Computed values

DFT-r2SCAN gives tetragonal Zn2Pd2Mg (No. 127) a DOS at the Fermi level of 0.32 per eV per atom.
DFT-r2SCAN predicts that monoclinic Ga2Pd4La3 (No. 12) has a DOS at the Fermi level of 0.59 per eV per atom.